BaSrTe2 [R3m] / HISS / calculated min. direct gap 3.259 eV